First-principles data

formula, space group, case, functional, remark, highest-frequency Γ mode without LO–TO splitting [1/cm]
Ca6PSbCl6, P4/mmm, -, GGA-PBEsol, without LO-TO splitting, 323
TiHfCN, "P4/mmm, tetragonal", uniaxially strained by +1.6% along [001], r²SCAN, without LO-TO splitting, 608